At the DFT-r2SCAN level, the (1 1 0) face of CoSi2 (space group Fm-3m) (fluorite structure, 16.9 Å thick slab, relaxed (1×1) surface cell, cleaved between atomic planes 1.88 Å apart, Co/Si-terminated on both sides, Co atom 1.92 Å below the topmost atom) shows an outward displacement from the ideal bulk position of -0.02 Å, an in-plane shift Δr∥ from the bulk lattice site of 0.00 Å, a Bader effective charge Q of -1.26 e and a shortest Co-Si interatomic distance of 2.259 Å.

According to DFT-PBEsol, a kink in the [011]-oriented step on the (100) surface of Ir (space group Fm-3m) (kinked (11 -2 1) surface without reconstruction, kink separation 8.1 Å, terraces of width 9.9 Å, 6-coordinate iridium atom counting bonds up to 3.25 Å) has a z − z_bulk (z along the outward normal of the vicinal surface) of -0.20 Å, an average relative bond-length change Δd/d_bulk of -3.6 % and an occupied d-band center relative to the Fermi level of -2.77 eV.

According to DFT-PBEsol, the step running along [-12-10] that results from misorientation towards (0001) on the (10-11) surface of Ru (space group P63/mmc) (vicinal surface: (20-23), unreconstructed, step height: one layer, terrace width: 10.8 Å, terrace termination: short d12, edge termination: lowest PBEsol energy, min. CN: 7 (Ru), reported site: Ru with CN 8, r_cut = 3.15 Å) has a z − z_bulk (z along the outward normal of the vicinal surface) of -0.11 Å, an average relative bond-length change Δd/d_bulk of -1.4 % and an occupied d-band center relative to the Fermi level of -2.61 eV.

At the DFT-PBEsol level, a step running parallel to [011] on Al-terminated (100) terraces of AlRu (space group Pm-3m) (unreconstructed, stoichiometric single-layer step, from vicinal (2 -1 1) with terrace width 4.2 Å, most stable edge termination in PBEsol at midpoint chemical potentials, its lowest-coordinated atom being 6-fold coordinated Al, for the 13-fold coordinated Ru atom (3.09 Å cutoff)) shows a z − z_bulk (z along the outward normal of the vicinal surface) of -0.01 Å, an average relative bond-length change Δd/d_bulk of -0.4 % and an occupied d-band center relative to the Fermi level of -2.14 eV.

At the DFT-PBEsol level, a step running parallel to [011] on Al-terminated (100) terraces of AlNi (space group Pm-3m) (unreconstructed, one layer high, from the vicinal (2 -1 1) surface with terraces 4.0 Å wide, third lowest-energy edge termination in PBEsol at midway chemical potentials, whose least coordinated atom is Al with 4 neighbours, with 1 more Al atom per period than the crystal and its terraces would have, for the Al atom with 8 neighbours within 2.98 Å) shows a z − z_bulk (z along the outward normal of the vicinal surface) of -0.01 Å and an average relative bond-length change Δd/d_bulk of -0.9 %.

According to DFT-PBEsol, the close-packed step with a triangular microfacet (type B) between (111) terraces of Cu (space group Fm-3m) (vicinal (331), 5.1 Å terraces, step height 1 ML, no reconstruction, Cu site with CN = 7 for r_cut = 3.03 Å) has a z − z_bulk (z along the outward normal of the vicinal surface) of -0.13 Å, an average relative bond-length change Δd/d_bulk of -1.8 % and an occupied d-band center relative to the Fermi level of -2.44 eV.

At the DFT-PBEsol level, a kink in the step along [1-11] on the (110) surface of Mo (space group Im-3m) (unreconstructed, from the vicinal (11 7 -2) surface with kinks 7.2 Å apart and terraces 8.6 Å wide, for the Mo atom with 11 neighbours within 3.25 Å) shows a z − z_bulk (z along the outward normal of the vicinal surface) of -0.02 Å, an average relative bond-length change Δd/d_bulk of -0.6 % and an occupied d-band center relative to the Fermi level of -2.29 eV.

At the DFT-PBEsol level, the type A step (close-packed edge, {100}-type riser) between (111) terraces of NiSi2 (CaF2-type, unreconstructed vicinal (335), 12.1 Å wide terraces terminated by a complete Si-Ni-Si trilayer, monolayer-high step, lowest-energy edge (PBEsol, midpoint of the chemical potential range), stoichiometric, least coordinated atom Si (CN = 5), at the Si site with CN = 8 within 2.80 Å) shows a z − z_bulk (z along the outward normal of the vicinal surface) of 0.17 Å and an average relative bond-length change Δd/d_bulk of 1.4 %.

At the DFT-PBEsol level, the step edge parallel to [3-31] between (110) terraces of MoSi2 (C11b structure, unreconstructed, one layer high, from the vicinal (2 1 -3) surface with terraces 3.4 Å wide, for the Mo atom with 9 neighbours within 3.13 Å) shows a z − z_bulk (z along the outward normal of the vicinal surface) of -0.05 Å, an average relative bond-length change Δd/d_bulk of -0.6 % and an occupied d-band center relative to the Fermi level of -2.60 eV.